When monoclinic BaAu2Sb2 [P2_1/m, #11] (at the r2SCAN equilibrium geometry, lattice constants ordered b < a < c) is calculated with HSE06 (remark: without dispersion, so weakly bound layers or chains may lie too far apart), the ρ·λ (constant-MFP model, with ρ taken as 3/Tr σ) is 23.5 ×10⁻¹⁶ Ω m².

When tetragonal Nb5Pd4P4 [I4/m, #87] (cell and coordinates from the r²SCAN meta-GGA) is calculated with HSE06, the ρλ along the a axis at constant λ is 25.5 ×10⁻¹⁶ Ω m², the c-axis ρ₀λ figure of merit in the constant-mean-free-path approximation is 22.3 ×10⁻¹⁶ Ω m² and the ρ·λ (constant-MFP model, with ρ taken as 3/Tr σ) is 24.4 ×10⁻¹⁶ Ω m².

When rhombohedral Pd3Tl2S2 [R-3m, #166] (cell and coordinates from the r²SCAN meta-GGA) is calculated with r2SCAN with spin–orbit coupling, the ρλ along the a axis at constant λ is 28.6 ×10⁻¹⁶ Ω m², the c-axis ρ₀λ figure of merit in the constant-mean-free-path approximation is 27.0 ×10⁻¹⁶ Ω m² and the ρ·λ (constant-MFP model, with ρ taken as 3/Tr σ) is 28.0 ×10⁻¹⁶ Ω m².

We ran r2SCAN with spin–orbit coupling on ThSi2-type yttrium disilicide [I4_1/amd, #141] (cell and coordinates from the r²SCAN meta-GGA) and found that its ρλ along the a axis at constant λ is 13.8 ×10⁻¹⁶ Ω m², its c-axis ρ₀λ figure of merit in the constant-mean-free-path approximation is 10.3 ×10⁻¹⁶ Ω m² and its ρ·λ (constant-MFP model, with ρ taken as 3/Tr σ) is 12.4 ×10⁻¹⁶ Ω m².

We ran HSE06 on Hf5Ir3 [P63/mcm] (r2SCAN structure) and found that its ρλ along the a axis at constant λ is 34.0 ×10⁻¹⁶ Ω m², its c-axis ρ₀λ figure of merit in the constant-mean-free-path approximation is 13.7 ×10⁻¹⁶ Ω m² and its ρ·λ (constant-MFP model, with ρ taken as 3/Tr σ) is 22.8 ×10⁻¹⁶ Ω m².

We ran r²SCAN on orthorhombic YPdAl [Pnma, #62] (at the r2SCAN equilibrium geometry, lattice constants ordered b < a < c) and found that its ρλ along the a axis at constant λ is 18.2 ×10⁻¹⁶ Ω m², its (ρ₀λ)_b, constant mean free path is 16.7 ×10⁻¹⁶ Ω m², its c-axis ρ₀λ figure of merit in the constant-mean-free-path approximation is 25.5 ×10⁻¹⁶ Ω m² and its ρ·λ (constant-MFP model, with ρ taken as 3/Tr σ) is 19.5 ×10⁻¹⁶ Ω m².

When tetragonal BaAuSn3 [I4mm, #107] (cell and coordinates from the r²SCAN meta-GGA) is calculated with r²SCAN, the ρλ along the a axis at constant λ is 19.0 ×10⁻¹⁶ Ω m², the c-axis ρ₀λ figure of merit in the constant-mean-free-path approximation is 82.7 ×10⁻¹⁶ Ω m² and the ρ·λ (constant-MFP model, with ρ taken as 3/Tr σ) is 25.5 ×10⁻¹⁶ Ω m².

When Rh3Pb2Se2 [R-3m] (r2SCAN structure) is calculated with HSE06, the ρλ along the a axis at constant λ is 28.8 ×10⁻¹⁶ Ω m², the c-axis ρ₀λ figure of merit in the constant-mean-free-path approximation is 34.2 ×10⁻¹⁶ Ω m² and the ρ·λ (constant-MFP model, with ρ taken as 3/Tr σ) is 30.4 ×10⁻¹⁶ Ω m².

We ran LAK on B2 nickel monoaluminide [Pm-3m, #221] (cell and coordinates from the r²SCAN meta-GGA) and found that its ρ₀λ product (constant mean free path approximation) is 7.30 ×10⁻¹⁶ Ω m².

When WC-type NbN [P-6m2] (r2SCAN structure) is calculated with HSE06 (remark: its Fermi surface is small, so slight doping could change this greatly), the ρλ along the a axis at constant λ is 197 ×10⁻¹⁶ Ω m², the c-axis ρ₀λ figure of merit in the constant-mean-free-path approximation is 367 ×10⁻¹⁶ Ω m² and the ρ·λ (constant-MFP model, with ρ taken as 3/Tr σ) is 233 ×10⁻¹⁶ Ω m².

We ran r²SCAN on hexagonal YCuAl [P-62m, #189] (cell and coordinates from the r²SCAN meta-GGA) and found that its ρλ along the a axis at constant λ is 16.7 ×10⁻¹⁶ Ω m², its c-axis ρ₀λ figure of merit in the constant-mean-free-path approximation is 11.6 ×10⁻¹⁶ Ω m² and its ρ·λ (constant-MFP model, with ρ taken as 3/Tr σ) is 14.6 ×10⁻¹⁶ Ω m².

When hexagonal LuNiP [P6_3/mmc, #194] (cell and coordinates from the r²SCAN meta-GGA) is calculated with HSE06, the ρλ along the a axis at constant λ is 19.4 ×10⁻¹⁶ Ω m², the c-axis ρ₀λ figure of merit in the constant-mean-free-path approximation is 16.9 ×10⁻¹⁶ Ω m² and the ρ·λ (constant-MFP model, with ρ taken as 3/Tr σ) is 18.5 ×10⁻¹⁶ Ω m².